Simulation summary

* Sr$_2$ScO$_3$Cl in No. 129: r²SCAN static relative permittivity 25.8
* ordered Cd$_{0.2}$Zn$_{0.8}$Te$_{0.8}$S$_{0.2}$ in No. 44, valence-band holes: HSE06 + spin-orbit coupling thermopower S with 1e+18 carriers/cm³ at 600 K 525 uV/K, thermopower S with 1e+19 carriers/cm³ at 600 K 331 uV/K, thermopower S with 1e+20 carriers/cm³ at 600 K 159 uV/K, thermopower S with 1e+21 carriers/cm³ at 600 K 54 uV/K
* ZnSbAsO$_6$ in No. 163: r²SCAN electron Fröhlich coupling constant 1.43, E$_b$ (electron polaron) 89 meV, electron effective mass including polaronic renormalisation 0.35 mₑ, Fröhlich polaron coupling constant for holes 6.35, ⟨ħω_LO⟩ 61 meV
* Mg$_2$BN$_2$Br in No. 15, T/K = 600: r²SCAN median mean free path Λ of thermal energy carriers 3.2 nm, median phonon group velocity (heat-carrying modes) 2.7 km s⁻¹, median τ$_{ph}$ (heat carriers) 1.7 ps